DFT results

Calculations on a Si DB with three O nearest neighbours near the Si(001)/SiO2 interface (model #4) (3.3 Å into the amorphous SiO2 from interface 1, total charge 0, reaction: Si• + HF → Si-F + H) with DFT (r2SCAN) (remark: one path at one site in one model; the released atom ends up bonded, not free; the reactants have a lower arrangement; not checked against measurements) yield a formation energy of the initial state from the neutral dangling bond and gas-phase HF of -0.08 eV.